Calculations on the (110) surface plane of ScHf4Zn5 (space group P4/mmm, tetragonal) (4.6 Å film) with r2SCAN meta-GGA yield an average nearest-neighbor distance of 2.763 Å, a slab thickness between the outermost nuclei of 2.640 Å and a shortest interatomic distance d_min of 2.733 Å. Calculations on a thin (10-10)-oriented layer of CaSn2 (about 12 Å thick, with Pb for the outermost Sn) with GGA-PBEsol yield an average nearest-neighbor distance of 2.993 Å, a vertical height h between the lowest and highest atoms of 11.16 Å and a distance from a substituted site to the nearest host atom in the film of 2.913 Å. With r2SCAN meta-GGA, we obtain for the (100) surface plane of Mg2Pd5Al (space group Pbam, orthorhombic) (10.8 Å film) an average nearest-neighbor distance of 2.570 Å, a slab thickness between the outermost nuclei of 9.865 Å and a shortest interatomic distance d_min of 2.491 Å. Calculations on the (101) surface plane of Ti2Fe (space group I4/mmm, tetragonal) (8.4 Å film) with r2SCAN meta-GGA yield an average nearest-neighbor distance of 2.409 Å, a slab thickness between the outermost nuclei of 7.519 Å and a shortest interatomic distance d_min of 2.282 Å. With r2SCAN meta-GGA, we obtain for the (10-10) surface plane of Hf3Pt2NiAl3 (space group P-62m, hexagonal) (6.1 Å film) an average nearest-neighbor distance of 2.577 Å, a slab thickness between the outermost nuclei of 4.552 Å and a shortest interatomic distance d_min of 2.414 Å. Calculations on the (001) surface plane of Ba4TeI4 (space group C2/m, monoclinic) (10.3 Å film) with r2SCAN meta-GGA yield an average nearest-neighbor distance of 3.407 Å, a slab thickness between the outermost nuclei of 8.428 Å and a shortest interatomic distance d_min of 3.308 Å. Calculations on the (100) surface plane of MnP-type RhAs (11.2 Å film) with r2SCAN meta-GGA yield an average nearest-neighbor distance of 2.421 Å, a slab thickness between the outermost nuclei of 10.63 Å and a shortest interatomic distance d_min of 2.383 Å. With GGA-PBEsol, we obtain for the (010) surface plane of Sc3Mn2PdGe3 (space group Amm2, orthorhombic) (22.5 Å film) (remark: not the ground state) an average nearest-neighbor distance of 2.571 Å, a slab thickness between the outermost nuclei of 21.42 Å and a shortest interatomic distance d_min of 2.442 Å. With r2SCAN meta-GGA, we obtain for the (100) surface plane of orthorhombic RuB2 (4.3 Å film) an average nearest-neighbor distance of 1.861 Å, a slab thickness between the outermost nuclei of 2.681 Å and a shortest interatomic distance d_min of 1.706 Å. With r2SCAN meta-GGA, we obtain for the (10-10) surface plane of YCuPb (space group P63mc, hexagonal) (15.8 Å film) an average nearest-neighbor distance of 2.784 Å, a slab thickness between the outermost nuclei of 14.90 Å and a shortest interatomic distance d_min of 2.689 Å. Calculations on the (110) surface of Y2ZnIn (space group P4/mmm) (12.7 Å film) with r2SCAN meta-GGA yield an average nearest-neighbor distance of 3.113 Å, a slab thickness between the outermost nuclei of 10.35 Å and a shortest interatomic distance d_min of 3.036 Å. Calculations on the (311) surface plane of L12 ScRh3 (7.0 Å film) with r2SCAN meta-GGA yield an average nearest-neighbor distance of 2.627 Å, a slab thickness between the outermost nuclei of 5.550 Å and a shortest interatomic distance d_min of 2.600 Å. Calculations on a thin (100)-oriented layer of BaYb2NiO5 (about 7 Å thick, with Pt for the outermost Ni) with GGA-PBEsol yield an average nearest-neighbor distance of 2.133 Å, a vertical height h between the lowest and highest atoms of 6.266 Å and a distance from a substituted site to the nearest host atom in the film of 2.050 Å. With r2SCAN meta-GGA, we obtain for the (100) surface plane of Sc5SeS5 (space group C2/m, monoclinic) (10.9 Å film) an average nearest-neighbor distance of 2.511 Å, a slab thickness between the outermost nuclei of 9.560 Å and a shortest interatomic distance d_min of 2.420 Å. With GGA-PBEsol, we obtain for the (001) surface plane of NiFe2Se4 (space group C2/m, monoclinic) (10.4 Å film) an average nearest-neighbor distance of 2.305 Å, a slab thickness between the outermost nuclei of 9.957 Å and a shortest interatomic distance d_min of 2.215 Å. Calculations on the (100) surface plane of Hf4ZrC2N3 (space group C2/m, monoclinic) (14.0 Å film) with r2SCAN meta-GGA yield an average nearest-neighbor distance of 2.182 Å, a slab thickness between the outermost nuclei of 12.75 Å and a shortest interatomic distance d_min of 2.018 Å. With HSE06 hybrid DFT, we obtain for the (100) surface plane of ordered CuIn0.5Al0.5SSe (space group C2, monoclinic) (8.3 Å film) an average nearest-neighbor distance of 2.344 Å, a slab thickness between the outermost nuclei of 8.322 Å and a shortest interatomic distance d_min of 2.213 Å. Calculations on the (11-20) surface plane of Au3Cu (space group R-3m, rhombohedral) (5.7 Å film) with r2SCAN meta-GGA yield an average nearest-neighbor distance of 2.599 Å, a slab thickness between the outermost nuclei of 4.124 Å and a shortest interatomic distance d_min of 2.510 Å. Calculations on the (11-20) surface plane of KIrS2 (space group P-3m1, trigonal) (14.7 Å film) with HSE06 hybrid DFT yield an average nearest-neighbor distance of 2.528 Å, a slab thickness between the outermost nuclei of 14.23 Å and a shortest interatomic distance d_min of 2.243 Å. With GGA-PBEsol, we obtain for a thin (100)-oriented layer of ordered Hf0.5Ti0.5C (about 10 Å thick ({110} on the underlying cubic axes), with Mo for the outermost Ti) an average nearest-neighbor distance of 2.114 Å, a vertical height h between the lowest and highest atoms of 7.853 Å and a distance from a substituted site to the nearest host atom in the film of 1.958 Å. Calculations on the (110) surface of TaOsSb (space group F-43m) (13.1 Å film) with r2SCAN meta-GGA yield an average nearest-neighbor distance of 2.616 Å, a slab thickness between the outermost nuclei of 11.42 Å and a shortest interatomic distance d_min of 2.495 Å. With GGA-PBEsol, we obtain for a thin (110)-oriented layer of ScAu (about 14 Å thick, with Ti for the outermost Sc) an average nearest-neighbor distance of 2.820 Å, a vertical height h between the lowest and highest atoms of 11.71 Å and a distance from a substituted site to the nearest host atom in the film of 2.831 Å. With r2SCAN meta-GGA, we obtain for the (110) surface plane of Ba2Cd (space group I4/mmm, tetragonal) (8.9 Å film) an average nearest-neighbor distance of 3.566 Å, a slab thickness between the outermost nuclei of 5.990 Å and a shortest interatomic distance d_min of 3.504 Å. With HSE06 hybrid DFT, we obtain for the (010) surface plane of Ca2AlGeAs (space group P21/m, monoclinic) (8.5 Å film) an average nearest-neighbor distance of 2.643 Å, a slab thickness between the outermost nuclei of 6.742 Å and a shortest interatomic distance d_min of 2.380 Å. Calculations on the (001) surface of LiInSi2O6 (space group C2/c) (10.1 Å film) with r2SCAN meta-GGA yield an average nearest-neighbor distance of 1.682 Å, a slab thickness between the outermost nuclei of 9.223 Å and a shortest interatomic distance d_min of 1.561 Å. Calculations on the (100) surface plane of La2SbTe3 (space group P4/nmm, tetragonal) (11.1 Å film) with r2SCAN meta-GGA yield an average nearest-neighbor distance of 3.180 Å, a slab thickness between the outermost nuclei of 9.848 Å and a shortest interatomic distance d_min of 3.033 Å. With r2SCAN meta-GGA, we obtain for the (11-20) surface plane of ordered Hf0.5Ti0.5N (space group R-3m, rhombohedral) (7.7 Å film) an average nearest-neighbor distance of 2.065 Å, a slab thickness between the outermost nuclei of 6.151 Å and a shortest interatomic distance d_min of 1.998 Å. With GGA-PBEsol, we obtain for the (010) surface of HfCo6Zn5 (space group Cmmm) (6.1 Å film) an average nearest-neighbor distance of 2.450 Å, a slab thickness between the outermost nuclei of 4.248 Å and a shortest interatomic distance d_min of 2.415 Å. Calculations on the (100) surface of Ir3RhAl4 (space group I4/mmm) (10.6 Å film) with r2SCAN meta-GGA yield an average nearest-neighbor distance of 2.536 Å, a slab thickness between the outermost nuclei of 8.704 Å and a shortest interatomic distance d_min of 2.483 Å. With r2SCAN meta-GGA, we obtain for the (110) surface plane of FeCoNi (space group P4/mmm, tetragonal) (5.2 Å film) an average nearest-neighbor distance of 2.444 Å, a slab thickness between the outermost nuclei of 3.588 Å and a shortest interatomic distance d_min of 2.418 Å. With r2SCAN meta-GGA, we obtain for the (110) surface plane of BeGeSb2 (space group I-42d, tetragonal) (4.1 Å film) an average nearest-neighbor distance of 2.456 Å, a slab thickness between the outermost nuclei of 2.643 Å and a shortest interatomic distance d_min of 2.395 Å. With HSE06 hybrid DFT, we obtain for the (11-20) surface plane of ordered Mg0.25Cd0.75S0.25Te0.75 (space group R3m, rhombohedral) (6.7 Å film) an average nearest-neighbor distance of 2.667 Å, a slab thickness between the outermost nuclei of 5.032 Å and a shortest interatomic distance d_min of 2.467 Å.